Calculated properties

Calculations on K2Mg2Cd15 in R-3m with phonons alone in r²SCAN, at 300 K yield an electron MFP at room temperature (r²SCAN, incl. SOC correction if any) of 5.5 nm and a phonon contribution to the electrical resistivity at room temperature of 35.06 μΩ·cm.
With the Boltzmann equation for a metal (on r²SCAN's electron-phonon coupling, with PBEsol's spin-orbit correction), we obtain for niobium iridium silicide (NbIrSi) in Pnma, no. 62 an electron MFP at room temperature (r²SCAN, incl. SOC correction if any) of 8.6 nm, a resistivity due to phonon scattering at room temperature, calculated with the r2SCAN functional and any correction for spin-orbit interaction of 62.10 μΩ·cm, a 300 K resistivity of 8-nm-wide square nanowires from r2SCAN, corrected for spin-orbit interaction where applicable of 96.3 μΩ·cm, an electron momentum relaxation time at room temperature (Drude model) of 27.22 fs, a resistivity anisotropy ρ<sub>max</sub>/ρ<sub>min</sub> (r2SCAN, with any spin-orbit correction) of 1.71 and a r2SCAN electron-phonon resistivity at room temperature in the lowest-resistivity direction, including any SOC correction of 51.21 μΩ·cm.
Calculations on Ti4SnC3 in P63/mmc with the Boltzmann equation for a metal (on r²SCAN's electron-phonon coupling, with PBEsol's spin-orbit correction) yield an electron MFP at room temperature (r²SCAN, incl. SOC correction if any) of 9.8 nm, a phonon contribution to the electrical resistivity at room temperature of 21.64 μΩ·cm, a 300 K resistivity of 8-nm-wide square nanowires from r2SCAN, corrected for spin-orbit interaction where applicable of 35.7 μΩ·cm, an electron Drude lifetime τ<sub>D</sub> at room temperature from r2SCAN, with spin–orbit correction if any of 18.7 fs, a resistivity anisotropy ρ<sub>max</sub>/ρ<sub>min</sub> (r2SCAN, with any spin-orbit correction) of 1.84 and a r2SCAN electron-phonon resistivity at room temperature in the lowest-resistivity direction, including any SOC correction of 18.34 μΩ·cm.
Calculations on intermetallic La<sub>3</sub>NiGa in C2/m, no. 12 with phonons alone in r²SCAN, at 300 K yield an electron MFP at room temperature (r²SCAN, incl. SOC correction if any) of 1.1 nm and a resistivity due to phonon scattering at room temperature, calculated with the r2SCAN functional and any correction for spin-orbit interaction of 275.27 μΩ·cm.